Q: What does r²SCAN+rVV10 give for trigonal La2O2Se(0001) on a monoclinic ZnSiO3(100) substrate?
A: The work of interfacial separation is 1.33 J/m^2, the shortest interatomic distance across the interface is 1.87 angstrom and the interfacial dipole shift is -0.37 eV.

Task: estimate the DFT (r2SCAN) result for Pb in place of Ge or Si at the interface of Si0.75Ge0.25 on Si(110) (1.19×10¹⁴ per cm²) (remark: the alloy is an ordered stand-in).
Answer: relative energy E_rel on an interior Si lattice site (main interface site taken as zero) 0.02 eV, ΔE vs. main interface site (Si site, atomic layer 5 of Si) 0.03 eV, E_rel (substitutional, Si atomic layer 3, main interface site = 0) 0.01 eV, energy for Si-site substitution in the second atomic layer of Si with respect to the main interfacial site 0.01 eV, energy on the substitutional site in the first atomic layer of Si relative to the main interface site 0.00 eV and relative energy E_rel at the silicon site in the 1st atomic plane of Si0.75Ge0.25 (main interface site taken as zero) 0.01 eV

Task: estimate the r²SCAN+rVV10 result for cubic CsHgF3(100) on a cubic LuN(100) substrate.
Answer: work of interfacial separation 2.60 J/m^2, shortest interatomic distance across the interface 2.17 angstrom and interfacial dipole shift 1.10 eV

Q: What does r²SCAN+rVV10 with HSE06 band edges give for P63/mmc K3P(10-10) on R-3m CdCl2(0001)?
A: The valence band lineup (K3P measured from CdCl2) is 4.34 eV and the conduction band lineup (K3P measured from CdCl2) is 0.35 eV.

Q: What does r²SCAN with hybrid band edges give for amorphous Hf0.6Zr0.4O2 on SiGe3 (remark: a learned potential made the glass; this method failed its lab check)?
A: The conduction band offset (CBO, Hf0.6Zr0.4O2 relative to SiGe3) is 2.026 eV and the valence band offset (VBO, hole barrier) is 2.954 eV.

Q: What does r²SCAN with hybrid band edges give for a-BO0.33N0.78 deposited on 4H-SiC (remark: a learned potential made the glass)?
A: The valence band offset (VBO, hole barrier) is 0.469 eV.

Q: What does HSE06 with r²SCAN's spin-orbit shift give for PtSe2 on arsenene?
A: The calculated E_g(arsenene) is 2.117 eV and the calculated E_g(PtSe2) is 1.741 eV.

Q: What does r²SCAN with HSE06 band edges give for NbPtSi/AlN(000-1) (remark: this method failed its lab check)?
A: The φ_Bn is 2.46 eV and the φ_Bp is 3.15 eV.

Q: What does r²SCAN+rVV10 give for the La2SiO5(−101)–TiN(001) interface?
A: The interface spacing is 2.04 angstrom.

Task: estimate the r²SCAN+rVV10 with HSE06 band edges result for the hexagonal BaNiO3(10-10)/orthorhombic Mg2PN3(100) heterojunction.
Answer: valence band lineup (BaNiO3 measured from Mg2PN3) -2.08 eV and conduction band lineup (BaNiO3 measured from Mg2PN3) -4.04 eV

Q: What does r²SCAN+rVV10 give for trigonal Se(10-10) on a cubic CdS(111)A substrate?
A: The work of interfacial separation is 0.37 J/m^2, the shortest interatomic distance across the interface is 2.95 angstrom and the interfacial dipole shift is -0.33 eV.

Q: What does r²SCAN+rVV10 with HSE06 band edges give for Pnma LaAsTe(100) on P-6m2 InSe(0001)?
A: The valence band lineup (LaAsTe measured from InSe) is 0.88 eV and the conduction band lineup (LaAsTe measured from InSe) is 0.23 eV.